Calculated properties

| Crystal | Space group | System | Functional | Remark | Transition level above valence band (0/-1) [eV] | Transition level below conduction band (0/-1) [eV] | Transition level above valence band (-1/-2) [eV] | Transition level below conduction band (-1/-2) [eV] |
|---|---|---|---|---|---|---|---|---|
| CuAu-ordered GaAlAs₂ | P4̄m2 | copper on the aluminum site (CuAl), ordered alloy | DD-RSH-CAM | may be too deep; less sure for a partly filled d or f shell; this method missed its lab check | 0.10 | 1.93 | 1.31 | 0.72 |